DFT results

Compound	Case	Theory	Remark	Result
hydrogen-passivated Si0.5Ge0.5(100)-(2×1) surface with a single H on every dimer atom	reaction Si-H* + SiH3Cl → Si-Cl* + SiH4, 10 Pa gas pressure, 1.22 nm² cell	transition-state theory on optB88-vdW//r2SCAN+rVV10	r2SCAN+rVV10 missed its lab check on sticking probabilities; one random arrangement of the alloy; with estimated vibrations	log10 of the rate constant from the adsorbed state in s⁻¹ at 250 °C -2.7
TiN(111), with a full layer of O in the places of the next N, and H on one O in three, carrying the product of O-H* + WCl5 → O-WCl4* + HCl	reaction WCl4* + H2 → WHCl3* + HCl, 0.93 nm² cell	rev-vdW-DF2//r2SCAN+rVV10	not checked against measurements; the precursor's own reaction is doubtful	reaction energy with the products still adsorbed, referenced to the separated reactants 1.03 eV; ΔE, separated reactants → separated products 1.33 eV; energy required to desorb the gaseous product 0.30 eV
a-HfO2 (6.7 OH/nm²)	reaction C8H11O3Si* + H* → C8H12O3Si at a full inhibitor layer of trimethoxy(phenyl)silane (bound by SiPh(OMe)3 + H* → SiC8H11O2* + CH4O; 2.5 per nm²), 1.19 nm² supercell	transition-state theory on HSE06-D3(BJ)//r2SCAN+rVV10	r2SCAN+rVV10 missed its lab check on layers' densities and losses; an unconfirmed saddle; one patch of a glass that a learned potential made; with estimated vibrations	Arrhenius activation energy Ea,f of the forward step, T = 250 °C 1.10 eV; common logarithm of the forward-reaction rate coefficient in s⁻¹ at 250 °C 2.4; log10 of the reverse rate constant in s⁻¹ at 250 °C 8.0
wurtzite CoO(0001) with 5.7 bridging OH per nm² (a model of cobalt's native oxide)	bis(ethylcyclopentadienyl)ruthenium adsorbed on a full inhibitor layer of 3-hexyne (bound by hexyne + H* → C6H11*; 2.8 per nm²), less one molecule per cell,, 1.40 nm² cell	r2SCAN+rVV10	-	minimum interatomic distance between C of the adsorbed molecule and H of the substrate surface 2.22 Å; vertical distance of the precursor's Ru above the undisturbed layer's highest heavy atom 0.6 Å; net Bader charge of the adsorbed molecule 0.03 e
W(110) (clean surface)	reaction SiH(NMe2)3 → SiH(NMe2)2* + NMe2* (SiH(NMe2)3 = tris(dimethylamino)silane) at a full inhibitor layer of butanethiol (bound by BuSH → C4H9S* + ½ H2; 6.1 per nm²), less one molecule per cell,, 10 Pa gas pressure, 1.48 nm² cell	transition-state theory on rev-vdW-DF2//r2SCAN+rVV10	not checked against measurements; from a constrained structure, not a true saddle; the inhibitors move aside, over an unknown barrier; the reference layer relaxed to a lower form; with estimated vibrations	log10 of the rate constant from the adsorbed state in s⁻¹ at 250 °C -35.5
θ-TaN(0001) terminated by a full layer of NH at the next N sites	reaction N-H* + MoO2Cl2 → N-MoO2Cl* + HCl, 10 Pa gas pressure, 0.89 nm² cell	transition-state theory on r2SCAN+rVV10	not checked against measurements; a structure isn't fully relaxed; with estimated vibrations	−kB d ln k_des/d(1/T) of the gaseous product at 250 °C 0.26 eV; log10 of the frequency factor for desorption of the gaseous product in s⁻¹ at 250 °C 15.2; base-10 logarithm of the product desorption rate constant in s⁻¹ at 250 °C 12.7
OH-terminated hexagonal La2O3(0001) at a coverage of 10.0 OH nm⁻²	reaction [C4H9S]* + Hf(NMe2)4 → NMe2* + [C4H9S]Hf(NMe2)3 (Hf(NMe2)4 = tetrakis(dimethylamido)hafnium) at a full inhibitor layer of butanethiol (bound by BuSH + OH* → C4H9S* + H2O; 5.8 per nm²), less one molecule per cell,, 10 Pa gas pressure, 1.20 nm² cell	transition-state theory on rev-vdW-DF2//r2SCAN+rVV10	not checked against measurements; from a constrained structure, not a true saddle; other bonds change too; the slab has a lower form; the surface has many forms, and lower ones may exist; with estimated vibrations	Arrhenius parameter Ea for the rate constant from the adsorbed state at 250 °C 4.48 eV; log10 of the rate constant from the adsorbed state in s⁻¹ at 250 °C -35.9; log10 γ (γ = reaction probability per collision) at 250 °C -50.1
amorphous Al2O3 with 7.2 OH per nm²	reaction O-H* + ZnEt2 → O-ZnEt* + C2H6 (ZnEt2 = diethylzinc) at a full inhibitor layer of aniline (bound by aniline + OH* → C6H6N* + H2O; 4.5 per nm²), 1.11 nm² cell	HSE06-D3(BJ)//r2SCAN+rVV10	not checked against measurements; one patch of a glass that a learned potential made; the slab has a lower form	TS energy relative to separated reactants 1.51 eV; activation energy from the adsorbed state 2.01 eV; ΔETS = ETS(with inhibitor) − ETS(without inhibitor), best site on each surface 2.15 eV; reaction energy with the products still adsorbed, referenced to the separated reactants -1.17 eV; ΔE, separated reactants → separated products -0.93 eV